First-principles data

## two-atom system of uncharged Li and Hf in free space, lowest electronic state found, relative to the separate atoms
scalar-relativistic CCSD(T) results
remark: not checked against measurements; lacks spin-orbit coupling, which matters here
interaction energy (0.7 Å apart): 121.3 eV
interaction energy (0.8 Å apart): 76.59 eV
interaction energy (0.9 Å apart): 49.04 eV
interaction energy (1 Å apart): 31.65 eV
interaction energy (1.1 Å apart): 20.55 eV
interaction energy (1.2 Å apart): 13.51 eV

## two-atom system of uncharged Si and Os in free space, lowest electronic state found, relative to the separate atoms
scalar-relativistic LDA results
remark: not checked against measurements
interaction energy (0.6 Å apart): 823.5 eV
interaction energy (0.7 Å apart): 484.4 eV
interaction energy (0.8 Å apart): 296.2 eV

## two-atom system of uncharged I and Ta in free space, lowest electronic state found, relative to the separate atoms
scalar-relativistic r2SCAN results
remark: not checked against measurements
interaction energy (0.9 Å apart): 471.0 eV
interaction energy (1 Å apart): 302.6 eV

## two-atom system of uncharged Ti and Rb in free space, lowest electronic state found, relative to the separate atoms
scalar-relativistic CCSD(T) results
remark: not checked against measurements; less sure, as one determinant describes the pair poorly
interaction energy (2.2 Å apart): 1.785 eV
interaction energy (2.4 Å apart): 0.993 eV
interaction energy (2.6 Å apart): 0.535 eV
interaction energy (2.8 Å apart): 0.250 eV

## an isolated pair of neutral Ta atoms, lowest electronic state found, relative to the separate atoms
scalar-relativistic ωB97M-V results
remark: not checked against measurements; lacks spin-orbit coupling, which matters here
interaction energy (1.1 Å apart): 152.9 eV
interaction energy (1.2 Å apart): 91.74 eV
interaction energy (1.3 Å apart): 54.58 eV
interaction energy (1.4 Å apart): 31.74 eV
interaction energy (1.5 Å apart): 17.81 eV
interaction energy (1.6 Å apart): 9.508 eV

## two-atom system of uncharged Mg and Pb in free space, lowest electronic state found, relative to the separate atoms
scalar-relativistic ωB97M-V results
remark: not checked against measurements
interaction energy (0.6 Å apart): 830.5 eV
interaction energy (0.7 Å apart): 499.7 eV
interaction energy (0.8 Å apart): 316.7 eV
interaction energy (0.9 Å apart): 204.0 eV

## an isolated pair of neutral Sn and W atoms, lowest electronic state found, relative to the separate atoms
scalar-relativistic CCSD(T) results
remark: not checked against measurements; lacks spin-orbit coupling, which matters here
interaction energy (1.8 Å apart): 8.194 eV
interaction energy (2 Å apart): 1.971 eV
interaction energy (2.2 Å apart): -0.973 eV
interaction energy (2.4 Å apart): -1.959 eV

## two-atom system of uncharged Nb and Tc in free space, lowest electronic state found, relative to the separate atoms
scalar-relativistic Hartree-Fock results
remark: not checked against measurements
interaction energy (0.3 Å apart): 10537.5 eV
interaction energy (0.35 Å apart): 7169.2 eV
interaction energy (0.4 Å apart): 5093.7 eV
interaction energy (0.45 Å apart): 3568.7 eV
interaction energy (0.5 Å apart): 2569.8 eV
interaction energy (0.6 Å apart): 1447.4 eV

## two-atom system of uncharged Mg and Y in free space, lowest electronic state found, relative to the separate atoms
scalar-relativistic MP2 results
remark: not checked against measurements
interaction energy (0.25 Å apart): 5516.5 eV
interaction energy (0.3 Å apart): 3596.0 eV
interaction energy (0.35 Å apart): 2458.1 eV
interaction energy (0.4 Å apart): 1755.8 eV
interaction energy (0.45 Å apart): 1298.4 eV
interaction energy (0.5 Å apart): 975.2 eV

## two-atom system of uncharged F and Cs in free space, lowest electronic state found, relative to the separate atoms
scalar-relativistic Hartree-Fock results
remark: not checked against measurements
interaction energy (1.1 Å apart): 48.97 eV
interaction energy (1.2 Å apart): 29.84 eV
interaction energy (1.3 Å apart): 18.22 eV
interaction energy (1.4 Å apart): 11.00 eV
interaction energy (1.5 Å apart): 6.338 eV
interaction energy (1.6 Å apart): 3.194 eV

## two-atom system of uncharged H and Cu in free space, lowest electronic state found, relative to the separate atoms
scalar-relativistic LDA results
remark: not checked against measurements
interaction energy (1.2 Å apart): -2.761 eV

## an isolated pair of neutral Ga and Pt atoms, lowest electronic state found, relative to the separate atoms
scalar-relativistic ωB97M-V results
remark: not checked against measurements
interaction energy (0.35 Å apart): 8368.0 eV
interaction energy (0.4 Å apart): 5708.7 eV
interaction energy (0.45 Å apart): 4026.1 eV
interaction energy (0.5 Å apart): 2891.2 eV
interaction energy (0.6 Å apart): 1513.9 eV
interaction energy (0.7 Å apart): 834.1 eV

## two-atom system of uncharged Be and Pb in free space, lowest electronic state found, relative to the separate atoms
scalar-relativistic PBE0 results
remark: not checked against measurements; lacks spin-orbit coupling, which matters here
interaction energy (0.8 Å apart): 125.5 eV
interaction energy (0.9 Å apart): 79.85 eV
interaction energy (1 Å apart): 52.17 eV
interaction energy (1.1 Å apart): 34.77 eV
interaction energy (1.2 Å apart): 23.51 eV
interaction energy (1.3 Å apart): 16.00 eV

## two-atom system of uncharged Si and Pd in free space, lowest electronic state found, relative to the separate atoms
scalar-relativistic r2SCAN results
remark: not checked against measurements
interaction energy (1.1 Å apart): 58.67 eV
interaction energy (1.2 Å apart): 34.93 eV
interaction energy (1.3 Å apart): 20.36 eV
interaction energy (1.4 Å apart): 11.19 eV
interaction energy (1.5 Å apart): 5.263 eV
interaction energy (1.6 Å apart): 1.501 eV

## two-atom system of uncharged Sb and Lu in free space, lowest electronic state found, relative to the separate atoms
scalar-relativistic LDA results
remark: not checked against measurements
interaction energy (0.4 Å apart): 7999.4 eV
interaction energy (0.45 Å apart): 5495.8 eV
interaction energy (0.5 Å apart): 3885.5 eV
interaction energy (0.6 Å apart): 2098.1 eV
interaction energy (0.7 Å apart): 1197.1 eV
interaction energy (0.8 Å apart): 702.1 eV

## two-atom system of uncharged K and Ga in free space, lowest electronic state found, relative to the separate atoms
scalar-relativistic MP2 results
remark: not checked against measurements
interaction energy (1.8 Å apart): 5.542 eV
interaction energy (2 Å apart): 2.868 eV
interaction energy (2.2 Å apart): 1.378 eV
interaction energy (2.4 Å apart): 0.569 eV
interaction energy (2.6 Å apart): 0.172 eV
interaction energy (2.8 Å apart): -0.185 eV